Calculated properties

When a vacancy-ordered double perovskite cesium tin(IV) iodide(111) slab (13.9-Å-thick slab) is calculated with HSE06@PBE, the computed Eg^dir is 1.208 eV.

When the (100) surface of Cd3SeTe2 in I-4m2 (6.8 Å film) is calculated with HSE06@PBE, the computed Eg^dir is 2.066 eV.

When ordered Ga0.6Al0.4As in Imm2, no. 44 is calculated with PBE0@PBE, the computed Eg^dir is 1.983 eV. In experiments on Ga0.6Al0.4As (alloy, F-43m), the band gap is 1.92 eV (film, 296 K, band-edge photoluminescence peak energy, composition by AES).

When an ordered Sc0.5Al0.5N(11-20) slab in R-3m, no. 166 (6.1-Å-thick slab) is calculated with GGA-PBE, the computed Eg^dir is 1.600 eV.

We ran PBE+D3(BJ) on a 2D sheet of SnSSe in C2/m, no. 12 (2-layer-thick film) and found that its computed Eg^dir is 1.051 eV.

We ran HSEsol on a RbAgHfTe3(010) slab in P21/m, no. 11 (8.3-Å-thick slab) and found that its computed Eg^dir is 1.898 eV.

When the (11-20) surface of CdHgZnS3 in P3m1 (4.0 Å film) is calculated with HSE06@PBE, the computed Eg^dir is 2.913 eV.

When ordered Sc0.5In0.5N in P4/mmm, no. 123 is calculated with HSE, the computed Eg^dir is 2.104 eV.